{"compound": "RhPd3Sb8", "space_group": "P2/m", "system": "(110) surface", "method": "r²SCAN+rVV10", "surface energy [J/m2]": 0.82}
{"compound": "Nb3B3C(111) surface", "space_group": "#63", "method": "r²SCAN+rVV10", "surface energy [J/m2]": 2.70}
{"compound": "MoNb2Hf(103) surface", "space_group": "#71", "method": "DFT-r2SCAN", "surface energy [J/m2]": 2.48}
{"compound": "Fe7GaAl4", "space_group": "Cm", "system": "(001) surface", "method": "DFT-r2SCAN", "surface energy [J/m2]": 1.96}
{"compound": "TiBi2O5(110) surface", "space_group": "#36", "method": "r²SCAN+rVV10", "surface energy [J/m2]": 0.98}
{"compound": "Al2ZnLi3(116) surface", "space_group": "#141", "method": "DFT-r2SCAN", "surface energy [J/m2]": 0.98}
{"compound": "Al2NiHf6(21-31) surface", "space_group": "#189", "system": "nonmagnetic calculation", "method": "DFT-r2SCAN", "surface energy [J/m2]": 2.15}
{"compound": "GaCo8Hf3(10-11) surface", "space_group": "#160", "method": "DFT-r2SCAN", "surface energy [J/m2]": 2.33}
{"compound": "Cr5ZnSe8(311) surface", "space_group": "#216", "method": "DFT-r2SCAN", "surface energy [J/m2]": 0.68}
{"compound": "LaBaO(103) surface", "space_group": "#129", "method": "r²SCAN+rVV10", "surface energy [J/m2]": 0.54}
{"compound": "SrAu2Ga2", "space_group": "P4/nmm", "system": "(103) surface", "method": "DFT-r2SCAN", "surface energy [J/m2]": 0.81}
{"compound": "MgCa3Se4(111) surface", "space_group": "#123", "method": "DFT-r2SCAN", "surface energy [J/m2]": 0.51}
{"compound": "Sc2SbTe(10-10) surface", "space_group": "#194", "method": "DFT-r2SCAN", "surface energy [J/m2]": 0.70}
{"compound": "ScTe2(011) surface", "space_group": "#71", "method": "r²SCAN+rVV10", "surface energy [J/m2]": 0.38}
{"compound": "brownmillerite In2Sr2O5(211) surface", "space_group": "#46", "method": "DFT-PBEsol", "surface energy [J/m2]": 1.12}
{"compound": "Ga5Pd3Er2(001) surface", "space_group": "#36", "method": "DFT-r2SCAN", "surface energy [J/m2]": 1.28}
{"compound": "VSbO5(110) surface", "space_group": "#15", "method": "r²SCAN+rVV10", "surface energy [J/m2]": 0.82}
{"compound": "TaBi3O7(001) surface", "space_group": "#2", "method": "r²SCAN+rVV10", "surface energy [J/m2]": 0.58}
{"compound": "Zn2LaPN4(102) surface", "space_group": "#121", "method": "r²SCAN+rVV10", "surface energy [J/m2]": 1.79}
{"compound": "GaInZnSe4(103) surface", "space_group": "#82", "method": "r²SCAN+rVV10", "surface energy [J/m2]": 0.67}
{"compound": "ordered GeTe0.5S0.5(11-1) surface", "space_group": "#6", "method": "r²SCAN+rVV10", "surface energy [J/m2]": 0.34}
{"compound": "CaSb4Te7", "space_group": "P-3m1", "system": "(10-14) surface", "method": "r²SCAN+rVV10", "surface energy [J/m2]": 0.42}
{"compound": "Mg4BaSi3(113) surface", "space_group": "#123", "method": "DFT-r2SCAN", "surface energy [J/m2]": 0.87}
{"compound": "Li4BiFeTe2O12", "space_group": "P1", "system": "(001) surface", "method": "DFT-r2SCAN", "surface energy [J/m2]": 1.04}